Si, bromine on a lattice site (Br_Si) | DFT-HSE06 | trap level E_t − E_v (+/0) 0.92 eV | donor ionization energy (+/0) 0.22 eV
4H-SiC, titanium interstitial (Tiᵢ), total magnetic moment 3 μB for q = +1 and 2 μB for q = 0 | HISS (remark: the spin is unsure; this method missed its lab check) | trap level E_t − E_v (+/0) 3.33 eV | donor ionization energy (+/0) 0.35 eV